Computed values

the cubic In₂LiPd(311) surface (Fm-3m, #225) was studied in r²SCAN+rVV10, where its γ_surf equals 1.11 J m⁻². the monoclinic CrO₅Ti(100) surface (C2/c, #15) (nonmagnetic calculation) was studied in r²SCAN+rVV10, where its γ_surf equals 0.54 J m⁻². the rhombohedral AgO₃Ta(10-11) surface (R-3c, #167) was studied in r²SCAN+rVV10 (remark: may be polar), where its γ_surf equals 1.72 J m⁻². the monoclinic CuI₃O₂Y₂(001) surface (Pm, #6) was studied in r²SCAN+rVV10, where its γ_surf equals 0.13 J m⁻². The (101) surface of Cs3TeI (P21/m) was studied in r²SCAN+rVV10, where its γ_surf equals 0.18 J m⁻². the tetragonal GeMgPr(001) surface (P4/nmm, #129) was studied in DFT (r2SCAN), where its γ_surf equals 0.90 J m⁻². the monoclinic Ca₃H₂La₈N₉(20-5) surface (C2/m, #12) was studied in r²SCAN+rVV10, where its γ_surf equals 0.90 J m⁻². the trigonal AlHLiP(0001) surface (P3m1, #156) was studied in r²SCAN+rVV10 (remark: may be polar), where its γ_surf equals 1.00 J m⁻². the trigonal HTc₂(0001) surface (P-3m1, #164) was studied in r²SCAN+rVV10, where its γ_surf equals 2.27 J m⁻². Within DFT-PBE, the cubic LaLiSn(111) surface (F-43m, #216) is found to have a γ_surf of 0.65 J m⁻². the trigonal ClMgSi(0001) surface (P-3m1, #164) was studied in r²SCAN+rVV10, where its γ_surf equals 0.09 J m⁻². Within DFT-PBE, the cubic KPt₂(110) surface (Fd-3m, #227) is found to have a γ_surf of 0.90 J m⁻². Within r²SCAN+rVV10, the orthorhombic Au₂La(010) surface (Imma, #74) is found to have a γ_surf of 1.22 J m⁻². the CsCl-type RuTi(211) surface was studied in r²SCAN+rVV10, where its γ_surf equals 3.31 J m⁻². the rhombohedral NOTa(01-12) surface (R-3m, #166) was studied in r²SCAN+D4, where its γ_surf equals 0.11 J m⁻². the cubic Ru₂ThY(100) surface (Pm-3m, #221) was studied in r²SCAN+rVV10, where its γ_surf equals 1.65 J m⁻². The (10-11) surface of Ta5Ga3 (P63/mcm) was studied in DFT (r2SCAN), where its γ_surf equals 2.29 J m⁻². Within r²SCAN+rVV10, the trigonal BrCdI(0001) surface (P-3m1, #164) is found to have a γ_surf of 0.11 J m⁻². the monoclinic CdO₄Te(010) surface (P2/c, #13) was studied in r²SCAN+rVV10, where its γ_surf equals 0.79 J m⁻². The (20-21) surface of ScMgGa (P-62m) was studied in DFT-PBE, where its γ_surf equals 1.16 J m⁻². The (103) surface of CuHg3Te4 (I-42m) was studied in DFT-PBE, where its γ_surf equals 0.18 J m⁻². The (111) surface of YOs2RhB2 (Cmmm) was studied in DFT (r2SCAN), where its γ_surf equals 2.45 J m⁻². the hexagonal Ac₃AgMg₃Ni₂(20-21) surface (P-62m, #189) (nonmagnetic calculation) was studied in DFT (r2SCAN), where its γ_surf equals 0.85 J m⁻². Within DFT (r2SCAN), the cubic BLa₃Pb(100) surface (Pm-3m, #221) is found to have a γ_surf of 0.78 J m⁻².